{"formula": "FeNiPt2", "sg": "P4/mmm", "xc": "a learned potential, on slabs that it relaxed and DFT didn't", "⟨γ⟩_Wulff (MLIP-relaxed slabs, not DFT-relaxed) [J/m²]": 2.44, "fractional contribution of the dominant facet family to the Wulff surface area, using MLFF-relaxed rather than DFT-relaxed slabs [%]": 56.2, "flatness of the Wulff polyhedron based on surface slabs relaxed only with a machine-learned force field": 1.03, "Wulff shape elongation (MLIP-relaxed slabs, no DFT relaxation)": 1, "Wulff shape sphericity (MLIP-relaxed slabs, no DFT relaxation)": 0.94}